Calculated properties

PBEsol predicts that CaHOF (space group R3m) ((0001) biaxial strain, ε = +0.8%) has a mean atomic volume of 14 Å³/atom.

HSE06 predicts that W2IrNi (space group Pmm2) (+3% uniaxial strain along [100]) (remark: without LO-TO splitting) has a maximum zone-center phonon frequency (no LO-TO splitting) of 229 cm⁻¹.

HISS gives InGaB2N4 (space group R3m) a theoretical energy gap of 2.6 eV.

MACE-MPA-0 (machine-learned potential) gives Ga4B2As3Sb3 (space group P3m1) a single-crystal elastic constant C44 of 25.02 GPa, a Poisson's ratio (Voigt–Reuss–Hill average) of 0.329, a Vickers hardness (empirical model) of 3.507 GPa, an aggregate compressional wave velocity V_P of 4.129 km/s, a shear sound speed (polycrystalline) of 2.086 km/s and a Debye temperature from elastic wave velocities of 244.5 K.

PBEsol predicts that Al4N3P (space group Pm) ((001) biaxial strain, ε = -1.5%) has a mean atomic volume of 12 Å³/atom.

PBEsol predicts that NaPbTlBr6 (space group P312) has a formation energy from the elements of -1.0 eV/atom.

PBEsol gives Ru3Rh (space group Pmm2) a room-temperature resistivity of 9 μΩ·cm.

HSE06 gives CaMgSe2 (space group R3m) a theoretical energy gap of 3.1 eV.

HISS+SOC gives ramsdellite-type TiO2 (constrained to the ZrO2 lattice) a theoretical energy gap of 5.0 eV. In experiments on unstrained TiO2 (phase not stated), the band gap is 3.05 eV (at T above 800 K).

HSE06 gives Ta5Nb3AlGaGe2 (space group P1) a theoretical energy gap of 0.0 eV.

r²SCAN gives ZrMo2CN2 (space group I4mm) (on the lattice of ZrNb2CN2) a ρλ along the c-axis of 223.4 10⁻¹⁶ Ω m².

PBEsol predicts that KRbIn2As2O (space group Cm) has a B_0 of 28 GPa.

RPA@r²SCAN predicts that B4CO4 (space group I-4) has a formation energy from the elements of -1.9 eV/atom.

CAM-B3LYP predicts that InVO4 (space group I4_1/a) has a lowest zone-center optical phonon frequency (negative if imaginary) of 98.20 cm⁻¹.

WC gives Ba4SrO5 (space group I4/m) a mean atomic volume of 20 Å³/atom.

AM05 gives SnGeTe (space group P4/nmm) a mean atomic volume of 26 Å³/atom.